At the HSE06 ΔSCF on r²SCAN geometries level, a Cd_{Ga}-Be_{i} pair in wurtzite gallium mononitride (charge +1, atom: Cd with 4 N at 2.17 to 2.30 Å, part of the defect) (remark: such values missed their lab check, which had only other elements) shows a core-level Cd 3d binding-energy shift (relative to Cd on Ga's site at charge -1) of 1.07 eV.
At the r²SCAN ΔSCF level, the point defect Br_{Te} in zincblende cadmium(II) telluride (F-43m, no. 216) (charge +1, atom: Cd with 3 Te at 2.80 Å and 1 Br at 3.02 Å, 3.0 Å from the defect) (remark: such values missed their lab check, which had only other elements) shows a core-level Cd 3d binding-energy shift (relative to the perfect crystal) of 0.56 eV, an initial-state part of the Cd 3d shift (relative to the perfect crystal) of 0.47 eV and a final-state (screening) part of the Cd 3d shift (relative to the perfect crystal) of 0.09 eV.